First-principles data

formula, space group, method, remark, ΔEf [eV atom⁻¹]
tetragonal CO2, P4_2/mnm, r2SCAN+D3(BJ)-ATM, -, -1.40
rhombohedral ScSbSeTe2, R-3m, HSE06+D3(BJ), doubtful: it includes the strain energy of another functional's geometry, -0.86